Simulation summary

triclinic Bi3TaO7 (P-1, no. 2), W_Ta, 1b site (0, 0, 0.5) / r2SCAN with HSE06 band edges (remark: further charges may be stable) / donor level (+/0) above E_v 2.87 eV / donor level (+/0) below E_c 0.86 eV